crystal; symmetry; system; experimental value; theory; computed band gap [eV]
Mg₆AgGa; I4/mmm; -; -; r2SCAN meta-GGA; 0.00
GaAl₄P₅; I4̄m2; -; -; GGA-PBEsol; 1.44
NaAlAsH; P63mc; -; -; HSE06 hybrid DFT; 2.77
L12 ZrAl3; Pm-3m; on the lattice of ZrPt3; unstrained ZrAl3 (tetragonal, I4/mmm): band gap 0 eV (a metal, no gap); HSE06 hybrid DFT; 0.00
W₂Si₃C₅; P3m1; -; -; r2SCAN meta-GGA; 0.00
InAg6Al; P-6m2; -; -; HSE06 hybrid DFT; 0.00
MgCd3Te4; P3m1; -; -; GW (G0W0 from PBE); 1.78
Au₃AsTe₄; I4̄2m; +1.5% biaxial strain in the (001) plane; -; DFT-LDA; 0.00
LaAgNiZn; R3m; -; -; PBEsol+DMFT; 0.00
Au₂S; Pn3̄m; at 2 GPa; -; M05-2X; 5.23
CdGa₂S₃Se; P1; -; -; r²SCANh; 3.08
V₂TiMoSi₄; Pm; -; -; DFT-LDA; 0.00